Computed values

Sn4Si3Ge (space group P3m1), -0.75% biaxial strain in the (0001) plane by PET-OMAD-S (machine-learned potential) => energy relative to the unstrained cell 1.139 meV/atom, mean in-plane stress, positive in tension -0.912 GPa
theta-TaN (space group P-6m2) by r2SCAN => formation energy -1.35 eV/atom [experimental value: TaN (phase not stated): formation enthalpy = -58.2 kcal/mol (298 K)]
SrCu₂O₃ (space group Cmmm), ε_[001] = +3%, uniaxial by PBEsol => density of states within about 0.2 eV of the Fermi level 0.311 states/eV per atom, energy relative to the unstrained cell 3.017 meV/atom, uniaxial stress, positive in tension 2.776 GPa
Ni3Sn (space group I4/mmm) by PBEsol => lattice constant a 3.752 Å, lattice constant c 7.072 Å, density 9.835 g/cm³, mean distance to the nearest neighbour 2.578 Å
NaCa₃Ta₂O₉ (space group P3̄m1) by LDA (remark: doubtful: it includes the strain energy of another functional's geometry) => formation energy -3.04 eV/atom
Tl₂NiCl₅ (space group I4mm) by r2SCAN => bulk modulus 18 GPa
Na₂Te₅ (space group C2/m) by PET-MAD-S 1.6 (machine-learned potential) => lowest optical phonon at the zone centre (negative if imaginary) 14.42 cm⁻¹
NiMo₅ (space group Cmmm) by HISS => volume 14.7 Å³/atom
CrAl₃ (space group I4/mmm), ε_[001] = +1%, uniaxial by PBEsol+DMFT (remark: not the ground state) => largest lasting moment of a d shell in the paramagnet 2.041 μB, largest instantaneous moment of a d shell 2.691 μB
CBrN (space group I4mm), at 2 GPa by HSE06+D3 => lattice constant a 4.889 Å, lattice constant c 5.615 Å, density 2.621 g/cm³, mean distance to the nearest neighbour 1.361 Å, mean distance from the Br site to its first shell of neighbours 1.771 Å [experimental value: CBrN (Pmmn) at ambient pressure: density = 2.015 g/cm³ (293 K)]
SnSe (space group P6₃/mmc) by rSCAN => density of states within about 0.2 eV of the Fermi level 0.157 states/eV per atom, mean Fermi velocity 5.850 10⁵ m/s
SrPdSn₂ (space group Cmcm) by HSE06 => elastic Debye temperature 219.3 K
CaZn (space group Pnma) by HSE06 => bulk modulus 30 GPa
HfZnGa (space group P6₃/mmc) by PBEsol => lowest optical phonon at the zone centre (negative if imaginary) 66.55 cm⁻¹
In4C2SSe (space group I-4) by SOGGA => lowest optical phonon at the zone centre (negative if imaginary) 63.36 cm⁻¹
Pb₆CdS₇ (space group I4/mmm) by SOGGA (remark: doubtful: it includes the strain energy of another functional's geometry) => formation energy -0.50 eV/atom
CaZn2O3 (space group Immm), at 5 GPa by MACE-MPA-0 (machine-learned potential) => volume 11.6 Å³/atom
Hg₂Cd₄S₃Se₃ (space group P3m1) by HSE06 => volume 27.4 Å³/atom
Hf2TaRu (space group P4/mmm) by WC (remark: doubtful: it includes the strain energy of another functional's geometry) => formation energy -0.31 eV/atom
BClBrI (space group P2₁/m) by MGGAC (remark: doubtful) => hole mass (harmonic mean over directions) 3.757 m_e
ordered ZrSe₁.₂Te₀.₈ (space group P3̄m1), under biaxial strain of +0.5% in the (0001) plane by HSE06 => computed band gap 0.00 eV
Pb₂Ag₂Bi₂Se₃S₃ (space group Pm) by HSE06 => computed band gap 1.53 eV
Hf₃Ta₂VN₆ (space group P3m1) by r2SCAN (remark: doubtful) => density of states within about 0.4 eV of the Fermi level 0.345 states/eV per atom
Ag₂CuAl₃ (space group P4/mmm), same cell size and shape as Rh₂CuAl₃ by PBEsol => density of states within about 0.2 eV of the Fermi level 0.273 states/eV per atom, elastic constant C11 171.7 GPa, elastic constant C12 234.9 GPa, elastic constant C13 217.1 GPa, elastic constant C33 190.0 GPa, elastic constant C44 51.08 GPa
SbGaO3 (space group P4mm) by TASK => hole mass (harmonic mean over directions) 0.590 m_e
Pt₃Cu₂ (space group R3̄m) by EAM (force field) => elastic constant C44 48.18 GPa, Poisson's ratio (Hill average) 0.365, longitudinal speed of sound in a polycrystal 3.848 km/s, transverse speed of sound in a polycrystal 1.774 km/s, elastic Debye temperature 248.6 K
demicheleite-(Br) (BiSBr) by LDA => electron effective mass 0.35 m_e
ScRhGaAl₄ (space group P4/mmm) by PET-OMat-S (machine-learned potential) (remark: without LO-TO splitting) => highest zone-center phonon 353 cm-1
antiperovskite Sr3SnO (space group Pm-3m), -2% biaxial strain in the (001) plane by r2SCAN => volume 26.6 Å³/atom
stannite Cu₂ZnGeSe₄ by r2SCAN => formation energy -0.44 eV/atom
CuSiBiS (space group R3m) by r2SCAN => density 5.965 g/cm³, mean distance to the nearest neighbour 2.323 Å, lattice constant a 4.031 Å, lattice constant c 19.75 Å, mean distance from the Bi site to its 4 nearest neighbours 2.693 Å
C6H6S6 (space group P21/c) by vdW-DF-cx => computed smallest direct gap 2.396 eV